Calculated properties

rev-vdW-DF2 predicts that the dissociation of adsorbed HCHO into CH₂* and O* on Ru(0001) bearing 1.3 2,3-dimethyl-1,3-butadiene per nm² (1.59 nm² cell, dmbd: 2,3-dimethylbutadiene) (remark: this method missed its lab check on clean surfaces' barriers; any barrier to entering the layer is left out) has a transition-state energy relative to the gas-phase reactant of -0.56 eV.
optB88-vdW//rev-vdW-DF2 predicts that Si₂H₆(ads) → SiH₃SiH₂(ads) + H(ads) on Mo(110) at an I precoverage of 6.2 nm⁻² (supercell area of 1.12 nm²) (remark: the same calculation in rev-vdW-DF2 missed its lab check on clean surfaces' barriers; any barrier to entering the layer is left out; the saddle is mainly another motion than the bond's breaking; a reactant or product has no intact minimum) has a transition-state energy relative to the gas-phase reactant of -0.26 eV.